Calculated properties

formula & symmetry & theory & remark & E$_{form}$ [eV atom⁻¹] & measured \\
\hline
titanium nickel silicide TiNi$_2$Si$_3$ & I4/mmm & DFT-PBEsol & - & -0.61 & - \\
ZrCo$_5$ intermetallic & F$\bar{4}$3m & DFT (LDA) & doubtful: it includes the strain energy of another functional's geometry & -0.16 & - \\
CdZn3Se3Te & R3m & MACE-MPA-0 (machine-learned potential) & - & -0.63 & - \\
Co$_3$Pt$_3$Cu intermetallic & Cm & DFT-r2SCAN & doubtful: it includes the strain energy of another functional's geometry & -0.06 & - \\
RhAgNiAl5 & P3m1 & DFT-PBEsol & - & -0.42 & - \\
MgScRhPt intermetallic & F$\bar{4}$3m & WC & - & -0.95 & - \\
Ni2CuIn4 & R-3m & SevenNet-0 (machine-learned potential) & - & -0.08 & - \\
Co$_4$CuIn$_3$ intermetallic & P4/mmm & PET-OMat-S (machine-learned potential) & - & 0.19 & - \\
lithium tetraselenophosphate (Li$_3$PSe$_4$) & Pmn2$_1$ & DFT-r2SCAN & - & -0.90 & - \\
neptunium diantimonide (NpSb$_2$) & P4/nmm & DFT (LDA) & not the ground state & -0.02 & - \\
AuSnBi & I4mm & RPA@r²SCAN & - & 0.04 & - \\
V$_5$Mn$_4$Cu intermetallic & P4/mmm & MACE-MPA-0 (machine-learned potential) & - & -0.20 & - \\
La$_4$Zn$_2$Al intermetallic & R$\bar{3}$m & DFT (LDA) & - & -0.19 & - \\
SrMgAg$_2$In$_2$ intermetallic & P$\bar{3}$m1 & WC & - & -0.31 & - \\
chromium molybdenum nitride Cr$_4$MoN$_3$ & P6$_3$/mmc & PET-OMat-S (machine-learned potential) & not the ground state & -0.28 & - \\
RuPtAl intermetallic & Cmcm & r²SCAN+rVV10 & doubtful: it includes the strain energy of another functional's geometry & -0.48 & - \\
RuNi$_3$ intermetallic & Pm$\bar{3}$m & rSCAN & doubtful: it includes the strain energy of another functional's geometry & 0.20 & - \\
Ca$_2$CoO$_3$Br & P4/nmm & rVV10 & - & -2.28 & - \\
calcium tin cadmium oxide CaSn$_2$Cd$_3$O$_6$ & P4mm & PBEsol+D3(BJ) & doubtful: it includes the strain energy of another functional's geometry & -1.25 & - \\
Zr$_4$SiN$_5$ & R$\bar{3}$m & DFT-r2SCAN & - & -1.46 & - \\
CaLaGaGe & Amm2 & DFT-PBEsol & - & -0.71 & - \\
MgTaRu2 & Fm-3m & RPA@r²SCAN & doubtful: it includes the strain energy of another functional's geometry & -0.33 & - \\
Sn4GeSe5 & I4 & MS2 & doubtful: it includes the strain energy of another functional's geometry & -0.35 & - \\
BaVO3 & P-3m1 & DFT-r2SCAN & - & -2.95 & - \\
Ru4CoNi3 & Imm2 & BEEF-vdW & doubtful: it includes the strain energy of another functional's geometry & 0.18 & - \\
Fe2Al3 & P-3m1 & DFT-r2SCAN & not the ground state; doubtful & -0.17 & - \\
Al$_8$As$_3$Sb$_5$ & R3m & DFT-PBEsol & - & -0.20 & - \\
CaAs & Fm-3m & DFT-PBEsol & - & -0.76 & - \\
barium indium antimonide BaIn$_4$Sb$_2$ & C2/m & AM05 & doubtful: it includes the strain energy of another functional's geometry & -0.27 & - \\
neptunium(III) iodide (NpI$_3$) & P6$_3$/m & DFT-r2SCAN & not the ground state & -1.57 & NpI3 (Cmcm): formation enthalpy -120 kcal/mol (298 K) \\
Pb$_4$Se$_5$S & C2/m & r²SCAN-L & doubtful: it includes the strain energy of another functional's geometry & -0.38 & - \\
scandium copper gallium oxide Sc$_2$CuGaO$_5$ & P3m1 & rev-vdW-DF2 & - & -2.46 & - \\